amorphous WO3 with 4.1 OH per nm² (a model of tungsten's native oxide) versus methylated amorphous SiO2 (a model of SiOCH), with 2.8 Si-CH3 and 1.4 OH per nm², initial uptake of bis(ethylcyclopentadienyl)ruthenium after the inhibitor (dimethylamino)trimethylsilane (100 Pa; a full layer wherever it stays), precursor supplied at 10 Pa by transition-state theory on optB88-vdW//r2SCAN+rVV10 (no better than guessing on published processes) (remark: r2SCAN+rVV10 missed its lab check on sticking probabilities; first steps on ideal surfaces, not a film's selectivity; one patch of a glass that a learned potential made; the slab may have a lower form; this approach missed its lab check on selectivity; uptake on oxidised W is rough) → lg of the uptake rate on surface-oxidised W relative to that on SiOCH, at 150 °C -11.2, lg of the uptake rate on surface-oxidised W relative to that on SiOCH, at 250 °C -10.0, lg of the uptake rate on surface-oxidised W relative to that on SiOCH, at 350 °C -9.2